{"compound": "NbSe2Cl2", "space_group": "P-1", "system": "2D sheet, 2 layers", "method": "HSE06+D3", "⟨d_NN⟩ [Å]": 2.457, "geometric thickness (center to center of the outermost atoms) [Å]": 11.02, "average spacing between adjacent layers [Å]": 6.682}
{"compound": "PtN2O2", "space_group": "R-3m", "system": "gold dopant on a platinum site (Au_Pt), 1 in 7", "method": "HSE06", "remark": "doubtful: it includes the strain energy of another functional's geometry", "substitution energy [eV]": 3.39}
{"compound": "NiS2", "space_group": "P2_1/c", "method": "HSE06", "calculated E_g^dir [eV]": 1.759}
{"compound": "Ti3Pt2PdZn2Al", "space_group": "Amm2", "system": "neutral platinum vacancy (V_Pt), 27-atom cell", "method": "PBEsol", "density of electronic states g(E) within roughly 0.4 eV on either side of the Fermi level [states/eV per atom]": 0.745}